formula  symmetry  theory  result
FeNi4Pt4  No. 139  r2SCAN  average net Bader charge per Fe atom 0.81 e; average net Bader charge per Ni atom 0.28 e; average net Bader charge per Pt atom -0.48 e
VFeB3  Cmcm  r2SCAN  interband ε_2 at 3 eV 16; interband ε_2 at 5 eV 10
(C6H8N2)(C6Br2F4)  No. 2  r2SCAN+rVV10  E_hull 345 meV atom⁻¹; cohesive energy per atom 4.82 eV atom⁻¹; mass density 2.14 g/cm^3
ordered Mg0.75Zn0.25S  No. 215  r2SCAN with spin–orbit coupling  bandgap (r2SCAN, SOC included) 3.55 eV